Relaxed structures from a DFT study of an O vacancy near the interface of amorphous HfO2 on amorphous In2O3

They can include metastable forms and reference structures, such as a clean host or a free molecule. Learned potentials proposed many of the starting structures, and made any amorphous part.

A periodic cell (Hf80In104O315, charge +2), relaxed in HSE06:
499
Lattice="11 11 0 -11 11 0 0 0 26.2338" pbc="T T T"
O -0.139 9.509 0.036
O -0.134 20.492 0.031
Hf 7.701 8.126 0.242
O -1.491 7.184 0.332
Hf -3.299 8.128 0.272
O -5.231 9.467 0.318
O 5.784 9.458 0.293
O -1.501 18.16 0.284
O -0.007 4.552 0.41
Hf -5.462 5.507 0.355
O -0.018 15.526 0.415
Hf -5.411 16.508 0.362
O 3.883 6.447 0.528
O 3.839 17.456 0.528
In 1.792 5.682 0.584
In -1.186 11.243 0.639
O -9.966 11.852 0.58
O 1.039 11.85 0.577
In 1.763 16.673 0.62
In 9.817 11.23 0.654
O 7.722 11.849 0.748
O -3.272 11.865 0.741
O 2.713 3.677 0.996
O 2.703 14.672 0.99
O -8.266 9.718 1.11
O 2.735 9.708 1.118
In 0.757 2.904 1.424
In -6.791 8.305 1.393
In 4.224 8.307 1.367
In 5.716 11.347 1.406
In -5.273 11.352 1.424
In 0.755 13.888 1.426
O -4.521 7.132 1.638
O 6.53 7.112 1.628
O -7.219 12.292 1.625
O 3.775 12.288 1.606
O -2.374 9.344 1.715
O 8.643 9.329 1.696
O -1.103 1.967 1.92
In -0.28 8.33 1.924
O -1.103 12.957 1.932
In -0.285 19.324 1.917
In 7.935 13.853 2.046
O 1.493 7.22 2.075
In -3.052 13.867 2.055
O -5.411 15.61 2.131
O 5.569 15.612 2.122
O 1.5 18.243 2.079
In -8.893 11.166 2.467
In 2.106 11.167 2.469
O -4.873 13.027 2.645
O 6.112 13.02 2.64
In -6.786 14.079 2.71
In 4.199 14.076 2.703
O 0.999 4.732 2.897
O 1.019 15.758 2.904
O -2.711 4.713 3.003
O -2.693 15.727 2.986
O 0.218 10.158 3.08
O 0.219 21.154 3.073
O 1.347 1.955 3.299
O 4.198 7.594 3.347
O -5.355 10.235 3.286
O 5.637 10.213 3.253
O 1.353 12.96 3.301
In -4.426 5.922 3.432
O -6.812 7.597 3.375
In -3.524 9.237 3.39
In 7.471 9.215 3.36
In -4.406 16.907 3.444
In -0.835 5.337 3.609
In -0.829 16.321 3.634
In 2.368 6.46 3.776
O -0.933 7.439 3.762
In 2.352 17.464 3.799
O -0.931 18.426 3.757
In -0.715 1.474 3.951
In -0.716 12.465 3.964
O -2.743 13.049 4.133
O 8.256 13.036 4.111
O 3.5 4.521 4.162
O 3.495 15.524 4.17
O -3.796 7.574 4.469
O 7.207 7.57 4.473
O -8.331 10.578 4.523
O 2.661 10.584 4.524
In 1.598 3.612 4.648
In -4.648 11.986 4.588
In 6.339 11.973 4.573
O -6.631 13.027 4.662
O 4.35 13.029 4.65
In 1.597 14.61 4.664
O -0.548 3.443 4.829
In 4.214 9.082 4.831
O -0.539 14.437 4.805
In -6.789 9.075 4.867
O 7.904 10.469 4.929
In 0.784 9.588 5.039
O -3.1 10.475 4.98
In 0.793 20.583 5.03
O 2.232 8.056 5.275
O 2.232 19.049 5.307
O -4.59 5.027 5.397
O -4.57 16.012 5.413
In -2.72 3.603 5.513
O 1.299 5.596 5.544
O -1.787 5.49 5.649
In -2.028 7.516 5.648
In -2.691 14.583 5.579
O 1.305 16.582 5.582
In -2.023 18.505 5.639
O -0.283 0.468 5.69
O -0.287 11.467 5.71
O -1.756 16.48 5.69
In -6.192 14.737 5.814
In 4.796 14.741 5.805
O 5.087 10.715 6.149
In -7.788 11.887 6.139
In 3.214 11.884 6.14
O -5.919 10.703 6.194
O 6.687 13.418 6.214
O -4.305 13.394 6.252
O 1.834 2.546 6.421
O 1.83 13.54 6.445
O -0.64 8.896 6.473
O -0.634 19.89 6.454
O -6.373 7.934 6.642
O 4.646 7.946 6.587
In 9.011 10.543 6.642
In -1.996 10.549 6.692
In -0.229 4.913 6.931
In 2.628 6.741 6.953
In -0.203 15.917 7.006
In 2.625 17.732 7.005
In -4.984 6.351 7.123
In 6.015 6.36 7.13
O 4.168 5.231 7.191
O -3.421 7.854 7.171
O 7.611 7.857 7.194
O 4.193 16.219 7.232
O 4.227 13.362 7.45
O -1.336 14.093 7.444
In 0.342 1.572 7.52
O -1.329 3.115 7.475
O -6.783 13.36 7.466
O -9.097 10.905 7.629
O 1.891 10.894 7.643
In 0.353 12.568 7.555
In 5.741 9.355 7.847
In -5.293 9.346 7.887
In -5.003 12.36 7.886
In 6.018 12.384 7.859
O 7.416 10.782 7.998
O 1.537 5 8.109
O -3.59 10.753 8.094
O 1.594 16.01 8.151
O -0.97 6.393 8.259
O -0.864 17.416 8.305
O -0.86 11.097 8.418
O 10.147 11.08 8.383
In 2.955 3.618 8.515
O 1.683 7.686 8.532
In 2.979 14.596 8.538
O -3.737 5.141 8.606
In 0.422 9.31 8.588
O -3.684 16.15 8.561
O 1.706 18.684 8.592
In 0.416 20.278 8.584
O 5.839 7.639 9.044
O -6.276 10.963 9.036
O 4.713 10.969 8.971
In -2.656 18.127 9.04
In -2.75 7.158 9.059
O -5.042 7.688 9.13
O 1.51 2.162 9.341
In -2.257 3.537 9.351
O 1.568 13.134 9.41
In -2.248 14.455 9.353
In 0.646 6.092 9.616
In 2.703 11.315 9.624
In -8.315 11.352 9.608
O 6.634 13.348 9.608
O -4.361 13.369 9.602
O -1.416 8.854 9.675
In 0.715 17.044 9.729
O -1.382 19.835 9.69
In -2.386 10.791 10.016
In 8.666 10.775 9.954
O -0.498 15.308 9.975
O 4.087 4.256 10.081
O -0.566 4.43 10.131
In -4.919 15.47 10.113
O 4.052 15.11 10.2
In 6.034 15.427 10.156
O -9.599 9.968 10.448
O 1.436 9.918 10.467
O -1.646 1.799 10.608
O 6.77 9.983 10.622
O -1.662 12.757 10.642
In 5.664 11.731 10.816
O -4.308 10.046 10.891
In -5.405 11.853 10.888
In 0.374 2.837 11.047
In 5.824 7.996 11.066
In 0.458 13.916 11.135
O -3.05 18.248 11.115
O -3.078 7.286 11.155
In -5.309 7.97 11.184
O -3.171 4.214 11.288
O -7.383 12.168 11.322
O -3.143 15.239 11.264
O 3.606 18.369 11.299
O 0.528 7.137 11.389
O 3.701 11.902 11.41
O 1.747 4.632 11.495
O 1.661 15.776 11.546
O 0.461 18.152 11.462
O -5.268 5.823 11.736
O 5.755 5.884 11.654
In -1.281 8.249 11.727
O 3.709 7.493 11.784
In -1.32 19.247 11.805
In 2.022 19.55 11.822
In 3.693 5.33 11.897
In 2.006 8.626 11.994
In 3.655 16.326 11.959
O -1.965 10.236 12.131
O 9.038 10.274 12.064
In 8.297 13.545 12.402
In -2.671 13.59 12.4
O 6.75 12.137 12.495
O -4.255 12.244 12.53
O 0.972 1.551 12.681
In -3.328 5.819 12.689
In -3.342 16.802 12.729
In 0.25 5.431 12.752
O 1.07 12.611 12.786
O -0.737 14.669 12.845
O -0.737 3.63 12.871
O 5.92 8.784 13.013
In -7.957 13.239 13.04
O -6.471 14.627 13.046
In 0.214 16.524 12.997
In 3.194 12.926 13.114
O -5.159 8.695 13.196
O 0.217 9.021 13.233
In -3.833 10.3 13.215
In 10.557 11.015 13.242
O 4.381 14.574 13.185
O -1.476 6.736 13.276
In 7.283 10.3 13.32
In -0.47 10.992 13.32
O 0.124 20.038 13.331
O -1.547 17.757 13.374
O -7.918 9.057 13.529
O 3.072 9.112 13.826
O -1.706 12.591 13.997
O 9.295 12.555 14.002
O 3.885 5.879 14.115
O 7.219 14.515 14.132
O -3.732 14.69 14.149
O 1.705 3.803 14.182
Hf 4.598 7.824 14.225
O 4.009 17.042 14.158
O 1.495 15.063 14.281
O -4.546 17.234 14.41
O -4.224 6.062 14.539
O 0.798 6.307 14.545
Hf 0.171 2.643 14.582
O -7.316 11.991 14.567
Hf 0.129 13.678 14.625
Hf -6.501 8.084 14.698
O 8.614 9.273 14.767
In -8.753 10.443 14.777
O 3.705 11.74 14.809
Hf -5.648 15.32 14.756
Hf 5.403 15.409 14.767
O 0.742 17.506 14.796
Hf -0.608 7.814 14.928
O -2.158 9.215 14.896
O 0.538 0.578 15.101
O -4.026 11.367 15.147
O 0.472 11.521 15.115
In 2.134 10.311 15.189
O 6.988 11.475 15.199
Hf -0.599 19.057 15.159
Hf 2.384 5.487 15.506
Hf 2.403 16.506 15.518
O -1.254 3.668 15.649
Hf -3.061 13.296 15.557
Hf 8.059 13.316 15.582
O 5.664 8.403 15.742
O -1.309 14.692 15.656
O 0.962 8.639 15.824
O 1.153 19.933 15.751
O -4.936 8.385 15.89
O 3.616 14.85 15.904
O 3.584 3.878 15.974
O -7.181 9.775 16.075
O -1.727 6.521 16.188
O 3.172 7.275 16.228
Hf -6.082 11.65 16.191
Hf 5.134 11.937 16.239
O -5.113 13.626 16.165
O -1.944 17.575 16.191
O 5.979 13.738 16.25
O 3.3 18.21 16.271
Hf -3.816 6.906 16.41
Hf 6.964 6.977 16.353
O 0.93 2.484 16.603
Hf -2.807 10.223 16.567
Hf 8.159 10.181 16.561
O 9.236 11.914 16.62
O -1.839 12.024 16.594
O 0.964 13.429 16.554
O -5.331 16.388 16.618
O -5.262 5.423 16.665
O -1.024 20.229 16.963
Hf -1.557 4.785 17.294
O -0.786 9.859 17.291
Hf -1.69 15.835 17.252
Hf 2.313 19.592 17.336
Hf 0.145 0.849 17.444
O 1.651 5.093 17.352
O 1.922 10.403 17.4
O -4.749 10.729 17.442
Hf 0.095 11.725 17.411
O -3.028 14.325 17.424
O 1.791 16.044 17.37
O -2.932 3.317 17.454
Hf 2.059 8.276 17.511
O 6.241 10.82 17.491
O 7.491 8.494 17.567
O -7.368 12.164 17.609
Hf 2.598 14.11 17.61
Hf 2.568 3.186 17.668
O -3.026 8.441 17.695
O 3.804 12.235 17.673
O -9.585 10.389 18.027
Hf -4.801 15.066 17.973
Hf 6.285 15.11 18.014
O 0.747 18.468 18.092
O -3.31 5.703 18.233
O 0.396 7.408 18.214
O -3.46 16.715 18.215
O 4.431 14.557 18.519
O -6.598 14.428 18.581
O -0.417 15.486 18.712
O -0.42 4.438 18.838
O 8.531 10.322 18.821
Hf -1.176 8.684 18.904
O -2.646 10.455 18.903
O 1.492 12.548 18.901
Hf -0.858 19.64 18.947
O 1.525 1.728 18.968
O -0.894 1.553 19.074
Hf -4.508 9.726 19.134
Hf 6.583 9.67 19.098
O -0.916 12.543 19.056
O -7.752 9.073 19.155
O 3.026 9.084 19.191
Hf 2.989 11.15 19.333
Hf 1.223 16.806 19.307
O 2.979 6.511 19.369
O -5.132 7.852 19.362
O 5.775 7.878 19.387
Hf -8.081 11.175 19.409
Hf 1.109 5.819 19.464
O 2.117 14.828 19.583
O 3.143 17.257 19.602
O 2.143 3.962 19.655
O -2.042 18.341 19.836
O 4.958 10.636 19.94
O -6.039 10.794 19.93
O -2.002 7.242 20.007
Hf 0.226 13.929 20.088
O -4.883 15.486 20.074
O 6.159 15.503 20.087
Hf 0.239 2.926 20.177
Hf -3.902 17.435 20.212
Hf -3.861 6.43 20.282
O -0.521 9.938 20.304
O -0.468 20.981 20.361
Hf -6.987 7.684 20.502
Hf 3.967 7.73 20.484
Hf -2.082 11.635 20.471
Hf 8.949 11.578 20.455
Hf 4.113 14.659 20.496
O 0.407 18.509 20.545
O -3.803 12.817 20.65
O 7.212 12.795 20.609
Hf -6.892 14.635 20.559
O 0.469 7.427 20.725
O 3.721 12.685 20.714
O -7.36 12.702 20.841
O 7.21 10.235 21.043
O -3.868 10.229 21.114
O 0.287 15.934 21.108
O 0.265 4.896 21.225
O -9.044 10.733 21.238
O 1.951 10.749 21.196
O -2.566 16.165 21.23
O -2.568 5.132 21.329
O -1.407 13.506 21.344
O -1.403 2.452 21.365
O -5.537 6.715 21.519
O 5.415 6.683 21.476
Hf 5.641 11.76 21.537
Hf -5.352 11.772 21.606
Hf 0.838 9.124 21.772
Hf -3.555 14.53 21.84
Hf -1.121 17.558 21.828
Hf 0.861 20.1 21.793
Hf -1.126 6.545 21.917
O 1.103 13.479 21.942
Hf 7.436 14.492 21.856
O 3.205 15.69 21.94
O 1.1 2.465 22.014
O 3.201 4.735 21.964
O 2.76 8.083 22.048
O -3.218 18.566 22.019
O 2.756 19.073 22.026
O -3.213 7.572 22.093
O 5.373 13.849 22.125
O -5.624 13.861 22.171
O -1.713 11.138 22.408
O 9.292 11.121 22.413
O -1.006 8.533 22.696
O 4.252 10.96 22.74
O -1.008 19.518 22.653
O -6.743 10.927 22.767
Hf -8.507 12.076 22.835
Hf 2.467 12.075 22.795
Hf -2.974 9.559 22.933
Hf 8.027 9.556 22.898
Hf 1.317 15.459 22.949
Hf 1.324 4.436 23.044
O 0.696 17.493 23.079
O -4.575 4.804 23.178
O 0.668 6.449 23.219
O -4.561 15.829 23.159
Hf -0.769 1.763 23.307
Hf -0.774 12.794 23.289
Hf -4.579 6.823 23.428
Hf 6.397 6.846 23.369
O 6.768 11.326 23.512
O -2.802 13.792 23.516
O 8.208 13.774 23.531
O 6.123 8.869 23.612
O -4.232 11.332 23.553
Hf -6.575 15.416 23.632
Hf 4.409 15.395 23.613
O -4.865 8.853 23.683
O -10.174 11.571 23.821
O 0.811 11.595 23.784
O -7.999 13.838 23.821
O 3.01 13.809 23.799
O 4.506 6.458 23.945
O 1.136 9.033 23.854
O -1.697 17.244 23.905
O 1.127 20.019 23.865
O -0.235 3.627 24.016
O -1.738 6.259 23.975
Hf 2.58 7.315 24.022
O -0.227 14.663 23.964
O 4.512 17.444 23.971
Hf 2.578 18.299 24.02
O 2.482 16.211 24.44
O 2.501 5.222 24.514
Hf 4.997 10.32 24.546
Hf -5.996 10.304 24.588
Hf -0.548 7.877 24.744
Hf -0.56 18.868 24.709
O -2.449 9.003 24.846
O 8.549 8.992 24.806
O -7.529 8.933 24.932
O 3.493 8.931 24.933
O -7.86 11.472 24.891
O 3.127 11.452 24.875
O 9.365 12.104 25.038
O -1.628 12.153 25.036
Hf 7.439 12.75 25.117
Hf -3.564 12.779 25.122
In -1.582 4.686 25.334
In -1.569 15.705 25.316
O -4.138 6.558 25.433
O -4.147 17.584 25.384
O -5.994 14.904 25.509
O 4.973 14.899 25.508
O 1.254 7.342 25.628
Hf 1.76 10.13 25.566
Hf -9.251 10.155 25.557
O -5.512 12.133 25.621
O 5.485 12.121 25.599
O 1.21 18.255 25.584
In -7.422 13.268 25.9
In 3.553 13.256 25.879
O -3.132 3.555 26.197
O -3.133 14.591 26.196

A periodic cell (Hf80In104O315), relaxed in HSE06:
499
Lattice="11 11 0 -11 11 0 0 0 26.2338" pbc="T T T"
O -0.135 9.512 0.029
O -0.121 20.504 0.029
Hf -3.298 8.145 0.234
Hf 7.718 8.142 0.238
Hf -5.454 5.51 0.31
O -1.496 7.19 0.315
O -5.221 9.489 0.303
O 5.799 9.482 0.284
Hf -5.421 16.527 0.346
O -1.484 18.183 0.301
O -0.029 4.566 0.392
O -0.019 15.533 0.404
In 1.791 5.68 0.535
O 3.879 6.468 0.544
O 3.847 17.462 0.501
In -1.187 11.244 0.633
O 1.037 11.846 0.582
O -9.967 11.86 0.587
In 1.774 16.669 0.588
In 9.817 11.236 0.663
O -3.281 11.874 0.745
O 7.715 11.879 0.754
O 2.692 3.687 1
O 2.694 14.672 0.987
O -8.245 9.718 1.117
O 2.737 9.687 1.132
In 0.732 2.917 1.423
In -6.77 8.301 1.371
In 4.275 8.324 1.378
In -5.293 11.37 1.408
In 5.71 11.369 1.402
In 0.743 13.893 1.426
O -4.545 7.164 1.594
O 6.509 7.157 1.629
O -7.236 12.308 1.622
O 3.76 12.288 1.6
O -2.365 9.369 1.676
O 8.655 9.363 1.683
O -1.115 1.983 1.932
In -0.279 8.334 1.897
O -1.114 12.96 1.928
In -0.265 19.317 1.906
In -3.064 13.879 2.046
In 7.911 13.864 2.022
O 1.451 7.165 2.072
O -5.41 15.632 2.118
O 5.535 15.641 2.094
O 1.531 18.235 2.066
In -8.904 11.17 2.463
In 2.098 11.164 2.466
O -4.888 13.04 2.635
O 6.084 13.05 2.636
In -6.788 14.103 2.688
In 4.175 14.09 2.685
O 0.924 4.676 2.887
O 1 15.75 2.895
O -2.705 15.746 2.969
O -2.814 4.703 3.139
O 0.216 10.141 3.08
O 0.24 21.125 3.063
O 5.644 10.219 3.225
O 1.31 1.941 3.312
In 7.487 9.239 3.349
In -3.514 9.294 3.342
O -5.375 10.242 3.265
O 1.336 12.957 3.299
In -4.66 6.053 3.425
O -6.733 7.528 3.373
O 4.208 7.606 3.357
In -4.412 16.931 3.434
In -0.869 5.366 3.582
In -0.841 16.322 3.632
O -1.004 7.446 3.704
O -0.939 18.423 3.733
In 2.384 6.467 3.751
In 2.345 17.447 3.786
In -0.747 1.508 3.984
In -0.738 12.469 3.959
O 3.479 4.544 4.126
O 8.226 13.03 4.072
O -2.765 13.067 4.121
O 3.47 15.546 4.154
O -3.857 7.65 4.431
O 7.207 7.592 4.458
O -8.314 10.576 4.511
O 2.656 10.586 4.517
In 1.593 3.603 4.618
In -4.669 12.004 4.581
In 6.318 11.977 4.572
O -6.654 13.057 4.645
O 4.314 13.059 4.626
In 1.569 14.612 4.661
In -6.77 9.072 4.844
In 4.228 9.098 4.843
O -0.565 14.437 4.786
O -0.595 3.473 4.893
O 7.927 10.49 4.913
O -3.101 10.502 4.953
In 0.806 20.595 5.029
In 0.782 9.602 5.051
O 2.233 8.06 5.248
In -2.896 3.765 5.252
O 2.25 19.042 5.263
O -4.689 5.119 5.365
O -4.581 16.03 5.4
O 1.285 5.6 5.496
In -2.098 7.548 5.579
In -2.7 14.594 5.581
O 1.264 16.59 5.569
In -2.024 18.518 5.622
O -0.277 0.473 5.69
O -1.807 5.534 5.666
O -0.309 11.47 5.705
O -1.764 16.491 5.692
In -6.204 14.755 5.803
In 4.752 14.758 5.799
O 5.108 10.748 6.083
In -7.796 11.904 6.131
In 3.221 11.894 6.123
O -5.914 10.73 6.161
O -4.322 13.41 6.239
O 6.661 13.504 6.167
O 1.816 2.562 6.405
O -0.689 8.882 6.438
O 1.823 13.545 6.428
O -0.62 19.882 6.432
O -6.385 7.964 6.637
O 4.65 7.985 6.615
In 9.023 10.539 6.641
In -2.02 10.552 6.687
In -0.221 4.796 6.817
In 2.623 6.734 6.899
In -0.23 15.942 7.037
In 2.588 17.735 6.985
O 4.151 5.259 7.148
In 6.015 6.374 7.133
In -5.038 6.367 7.175
O -3.433 7.856 7.155
O 7.624 7.893 7.178
O 4.148 16.236 7.214
O 4.221 13.372 7.432
O -1.352 14.098 7.421
In 0.337 12.592 7.545
O -6.793 13.386 7.45
In 0.357 1.553 7.561
O -9.073 10.915 7.609
O 1.867 10.894 7.586
O -1.146 3.112 7.692
In 6.043 12.433 7.839
In -5.318 9.39 7.866
In 5.798 9.355 7.895
In -5.008 12.386 7.884
O 7.43 10.834 7.967
O 1.512 5.001 8.077
O -3.599 10.762 8.086
O 1.582 16.022 8.139
O -0.876 17.43 8.346
O -1.209 5.984 8.45
O 1.512 7.682 8.353
O 10.164 11.036 8.386
O -0.88 11.107 8.409
In 2.932 3.617 8.527
In 2.964 14.6 8.531
O -3.669 16.133 8.53
O -3.841 5.169 8.624
In 0.422 9.395 8.566
O 1.699 18.682 8.58
In 0.39 20.247 8.612
O 4.705 10.935 8.872
O 5.915 7.575 9.038
O -6.276 10.987 9.016
In -2.839 7.222 9.068
O -5.065 7.745 9.116
In -2.688 18.144 9.056
O 1.53 2.139 9.352
In -2.007 3.995 9.379
O 1.572 13.118 9.365
In -2.239 14.451 9.354
In 0.6 6.168 9.504
In -8.298 11.332 9.609
In 2.721 11.302 9.566
O -4.397 13.39 9.595
O -1.394 8.808 9.651
O 6.5 13.276 9.663
O -1.407 19.835 9.709
In 0.725 17.035 9.757
O -0.449 15.256 9.92
O 4.1 4.334 10.019
In 8.681 10.796 9.977
In -2.38 10.781 10.064
In -4.894 15.487 10.108
O 4.016 15.155 10.181
In 6.027 15.308 10.175
O 1.483 9.866 10.383
O -9.595 9.959 10.431
O -0.306 4.508 10.484
O 6.751 9.898 10.491
O -1.59 1.792 10.635
O -1.687 12.742 10.593
In 5.671 11.639 10.774
O -4.335 10.088 10.877
In -5.425 11.921 10.896
In 0.388 2.628 11.11
In 5.784 7.938 11.086
In 0.512 13.922 11.139
O -3.058 18.209 11.137
O -3.105 4.216 11.238
O -3.101 7.329 11.156
In -5.334 7.978 11.178
O -3.111 15.216 11.245
O 0.619 7.037 11.349
O -7.411 7.412 11.286
O 3.723 11.897 11.303
O -7.402 12.196 11.32
O 3.66 7.39 11.444
O 1.656 15.835 11.536
O 0.442 18.172 11.464
O -5.25 5.826 11.673
O 5.79 5.84 11.693
In -1.248 8.197 11.716
O 1.973 4.138 11.839
In -1.355 19.222 11.829
In 3.732 5.309 11.894
In 2.038 8.582 11.941
In 3.66 16.386 11.942
In 1.988 19.571 11.856
O 8.984 10.23 12.087
O -1.976 10.185 12.173
O 6.781 12.074 12.44
In 8.31 13.509 12.383
In -2.597 13.562 12.39
O -4.23 12.278 12.511
In 0.262 5.276 12.605
In -3.354 5.813 12.669
O 0.949 1.407 12.787
O 1.244 12.809 12.774
O -0.729 14.65 12.826
In -3.325 16.751 12.763
O -0.734 3.507 12.941
O 5.89 8.741 13.039
In 3.298 13.012 12.965
In -8.021 13.381 13.01
In 0.216 16.516 13.038
In -3.892 10.314 13.146
O -6.373 14.6 13.071
O 4.427 14.696 13.107
O -1.467 6.593 13.184
O -5.183 8.691 13.178
O 0.181 8.852 13.189
O 0.121 20.018 13.349
In 7.234 10.269 13.373
In 10.457 10.955 13.355
O -1.543 17.728 13.396
O -7.925 9.088 13.533
O 3.115 9.016 13.659
In -0.733 10.628 13.829
O -1.645 12.544 14.002
O 9.222 12.496 14.046
O 3.911 5.872 14.085
O 7.184 14.458 14.113
O -3.666 14.708 14.138
O 4.012 17.09 14.167
O 1.455 15.147 14.317
O 1.693 3.703 14.384
O 0.839 6.194 14.424
Hf 4.605 7.812 14.386
O -4.213 6.016 14.544
O -7.331 12.054 14.545
O -4.522 17.225 14.459
O 3.968 11.943 14.571
Hf 0.233 13.592 14.55
Hf 0.133 2.587 14.652
Hf -6.509 8.121 14.717
O 8.665 9.289 14.785
In -8.748 10.511 14.759
Hf -5.605 15.314 14.76
Hf 5.396 15.384 14.769
O 0.777 17.567 14.8
Hf -0.548 7.63 14.869
O -2.057 9.226 14.875
O -4.027 11.338 15.107
O 0.655 11.455 15.102
O 0.488 0.538 15.211
In 2.562 10.335 15.235
O 6.96 11.423 15.219
Hf -0.551 19.078 15.192
Hf 2.407 5.453 15.489
Hf -3.01 13.287 15.537
Hf 2.42 16.532 15.526
Hf 7.999 13.277 15.599
O -1.254 14.636 15.633
O -1.31 3.623 15.679
O -4.871 8.388 15.842
O 5.813 8.41 15.804
O 0.851 8.545 15.822
O 1.196 19.966 15.757
O 3.612 14.878 15.901
O 3.642 3.888 15.995
O -7.159 9.798 16.044
O 3.238 7.265 16.137
Hf -6.077 11.678 16.147
O -1.737 6.452 16.183
Hf 5.067 11.855 16.234
O -5.069 13.62 16.152
O -1.874 17.566 16.217
O 5.944 13.695 16.27
O 3.335 18.234 16.306
Hf -3.813 6.874 16.415
Hf -3.957 17.946 16.404
O 0.985 13.405 16.528
Hf -2.842 10.183 16.576
Hf 8.141 10.167 16.584
O -1.851 11.98 16.561
O 0.874 2.472 16.695
O -5.268 5.413 16.677
O 9.187 11.905 16.66
O -5.288 16.387 16.658
O -0.974 20.317 16.995
Hf -1.622 15.784 17.212
Hf -1.587 4.732 17.32
O -0.879 9.863 17.273
O 1.715 5.103 17.364
Hf 2.127 8.436 17.359
O -4.782 10.712 17.422
Hf 0.094 11.726 17.436
O -2.99 14.31 17.406
O 1.773 16.062 17.374
Hf 2.324 19.607 17.352
Hf 0.115 0.796 17.466
O -2.967 3.276 17.497
O 6.258 10.793 17.512
O 7.608 8.455 17.649
O -7.374 12.178 17.581
O 3.684 12.182 17.634
Hf 2.568 14.115 17.622
Hf 2.58 3.159 17.66
O -3.017 8.408 17.7
O -9.549 10.389 18.05
O 1.506 10.352 17.995
Hf -4.765 15.046 17.98
Hf 6.253 15.075 18.012
O 0.741 18.495 18.093
O -3.32 5.676 18.24
O 0.537 7.455 18.239
O -3.396 16.683 18.232
O 4.42 14.476 18.534
O -6.576 14.416 18.581
O -0.399 15.477 18.726
O -0.392 4.455 18.835
Hf -1.078 8.675 18.874
O 8.517 10.333 18.864
O -2.688 10.49 18.89
O 1.5 12.678 18.93
Hf -0.887 19.643 18.947
O 1.52 1.697 19.003
O -0.907 1.564 19.094
O 3.211 8.995 19.106
Hf -4.521 9.747 19.133
Hf 6.572 9.672 19.123
O -0.917 12.545 19.067
O -7.708 9.09 19.164
Hf 2.921 11.114 19.341
Hf 1.225 16.827 19.312
Hf 1.177 5.838 19.428
O -5.125 7.864 19.371
O 5.829 7.856 19.419
Hf -8.074 11.196 19.407
O 2.136 3.918 19.645
O 3.116 6.288 19.591
O 2.131 14.894 19.612
O 3.147 17.291 19.579
O 4.95 10.68 19.939
O -6.027 10.859 19.91
O -1.991 18.296 19.885
O -1.963 7.226 19.969
Hf 0.23 13.946 20.097
O -4.86 15.489 20.076
O 6.143 15.501 20.083
Hf 0.246 2.935 20.167
Hf -3.841 6.435 20.241
Hf -3.866 17.42 20.205
O -0.581 9.927 20.347
O -0.464 20.98 20.358
Hf -6.972 7.687 20.504
Hf 4.003 7.703 20.503
Hf -2.081 11.624 20.464
Hf 8.939 11.597 20.467
Hf -6.905 14.695 20.541
Hf 4.094 14.659 20.502
O 7.207 12.805 20.622
O 0.439 18.519 20.559
O 0.493 7.443 20.724
O -3.798 12.833 20.661
O 3.686 12.697 20.768
O -7.357 12.743 20.854
O -3.89 10.245 21.123
O 7.187 10.251 21.071
O 0.286 15.954 21.128
O 0.286 4.917 21.217
O -9.028 10.739 21.244
O 1.942 10.736 21.194
O -2.573 5.143 21.321
O -2.56 16.168 21.283
O -1.409 2.476 21.378
O -1.404 13.505 21.351
O -5.522 6.696 21.511
O 5.461 6.656 21.506
Hf 5.616 11.775 21.523
Hf -5.366 11.812 21.589
Hf 0.828 9.125 21.778
Hf -1.105 17.568 21.833
Hf 0.872 20.111 21.788
Hf -1.113 6.552 21.88
Hf -3.552 14.533 21.855
Hf 7.44 14.501 21.854
O 1.091 2.474 22.024
O 3.187 4.726 22.006
O 1.105 13.494 21.956
O 3.207 15.714 21.955
O -3.197 18.59 22.033
O 2.777 19.076 22.037
O -3.205 7.595 22.054
O 2.779 8.095 22.059
O 5.372 13.864 22.136
O -5.627 13.895 22.174
O -1.725 11.15 22.422
O 9.296 11.133 22.42
O -1.003 8.532 22.697
O 4.261 10.96 22.749
O -0.989 19.533 22.664
O -6.736 10.942 22.762
Hf -8.506 12.09 22.831
Hf 2.475 12.082 22.788
Hf -2.975 9.568 22.913
Hf 8.032 9.563 22.905
Hf 1.32 4.453 23.04
Hf 1.321 15.468 22.957
O 0.703 17.504 23.104
O -4.56 4.801 23.196
O 0.662 6.464 23.229
O -4.541 15.817 23.216
Hf -0.762 1.776 23.307
Hf -0.768 12.798 23.283
Hf -4.555 6.823 23.393
Hf 6.427 6.839 23.369
O -2.792 2.791 23.542
O -2.79 13.796 23.529
O 6.135 8.863 23.632
O -4.23 11.337 23.571
O 6.784 11.325 23.553
Hf -6.564 15.414 23.637
Hf 4.422 15.395 23.604
O -4.855 8.849 23.684
O -10.171 11.58 23.823
O 0.813 11.597 23.77
O -7.998 13.839 23.843
O 3.011 13.812 23.802
O -1.752 6.267 23.947
O 1.144 9.039 23.852
O -1.695 17.261 23.923
O 1.149 20.028 23.864
O -0.238 3.639 24.016
O 4.527 6.453 23.971
Hf 2.599 7.326 24.015
O -0.224 14.668 23.969
O 4.536 17.44 23.976
Hf 2.599 18.305 24.021
O 2.491 5.237 24.532
O 2.487 16.218 24.459
Hf -5.984 10.318 24.574
Hf 5.011 10.323 24.551
Hf -0.542 7.874 24.722
Hf -0.542 18.878 24.709
O -2.436 9.018 24.831
O 8.566 9.006 24.814
O -7.511 8.933 24.937
O 3.506 8.932 24.937
O 3.123 11.447 24.877
O -7.856 11.467 24.889
O -1.621 12.161 25.043
O 9.37 12.123 25.052
Hf 7.436 12.748 25.107
Hf -3.56 12.775 25.119
In -1.601 4.696 25.305
In -1.576 15.698 25.304
O -4.116 6.562 25.411
O -4.125 17.591 25.401
O -6.017 14.914 25.53
O 4.967 14.892 25.503
O 1.264 7.373 25.625
Hf -9.238 10.149 25.556
Hf 1.771 10.113 25.572
O 5.478 12.137 25.602
O -5.52 12.152 25.617
O 1.229 18.282 25.592
In -7.443 13.273 25.898
In 3.543 13.254 25.872
O -3.154 3.589 26.204
O -3.137 14.595 26.195
